Hf₀.₅Zr₀.₅O₂:Pb (Pca2₁, 9.38% cation-site substitution, 4.69% of O sites vacant for charge balance) (zero stress, single Zr₁₅Hf₁₄Pb₃O₆₁ SQS, lowest-energy unconstrained switching path found, 32 f.u. reversed) was studied in HSE06 on r2SCAN+rVV10 geometries, where its calculated band gap (at the transition state) equals 3.94 eV.